With HSE06 on r2SCAN geometries, we obtain for a Zn atom (bonded to 5 O; to 4 O without the defect; 3.83 Å from the defect) at an O vacancy holding two H (charge 0; as two H on metals; the missing O was bonded to 1 Ga and 2 Zn; nearest metals Zn at 1.5 Å, Zn at 2.7 Å, Zn at 2.8 Å, Zn at 3.5 Å and Ga at 3.5 Å) in amorphous InGaZnO4 (remark: such values missed their lab check; a learned potential made the glass; the structure isn't a minimum in HSE06; includes a lasting rearrangement of the glass; the sign means little, as η is near 1) a quadrupole coupling C_Q of ⁶⁷Zn of -27.6 MHz.